Computed values

HSE06 ΔSCF on r²SCAN+rVV10 geometries run on amorphous HfO2 bearing 6.7 fluorine atoms per square nanometer, surface Hf atom (bonded to 4 O and 2 F, and to Cl of the adsorbate; 3.3 Å below the adsorbate-free surface's top heavy atom) beside reacted SiCl4 (split into Cl3Si (on O) and Cl (on Hf)), adsorbed at a surface density of 0.84 × 10¹⁴ per cm² (remark: its lab check passed, but had no case like this; one small patch, and a learned potential made the glass; the surface is metastable, as it has a lower form; its calibration, in a metal, may not carry over; other products may be lower; less sure for a transition metal in a compound) finished: E_B(Hf 4f7/2) (adsorbate-free surface E_vac = 0, calibrated to one experimental line) = 22.50 eV